First-principles data

crystal, space group, theory, volume [A^3/atom]
monoclinic LaLu5Al2O12, "Cm, No. 8", r2SCAN, 12.9